| Formula | Space group | Method | Density [g/cm³] | Energy above competing phases [meV/atom] | Cohesive energy [eV/atom] | States at Fermi level [per eV per atom] |
|---|---|---|---|---|---|---|
| cubic Ba2ZnSbO6 | Fm-3m | r²SCAN+rVV10 | 6.82 | 51 | 4.84 | 0.65 |
| cubic AlZr2S4 | Fd-3m | r2SCAN | 3.95 | 95 | 5.37 | 0.61 |